Calculated properties

Q: What does r²SCAN+rVV10 with HSE06 band edges give for Mo0.75W0.25Se2 on WSSe?
A: The electron barrier from the lower sheet into the upper is -0.413 eV.

Task: estimate the r²SCAN+rVV10 with HSE06 band edges result for monolayer MgAl2Se4 stacked on monolayer InSe.
Answer: electron barrier from the lower sheet into the upper 0.802 eV

Q: What does r²SCAN+rVV10 with HSE06 band edges give for monolayer PbO stacked on monolayer GeH?
A: The electron barrier from the lower sheet into the upper is 1.37 eV.

Task: estimate the r²SCAN+rVV10 with HSE06 band edges result for monolayer SrFI stacked on monolayer HgI2.
Answer: electron barrier from the lower sheet into the upper 2.12 eV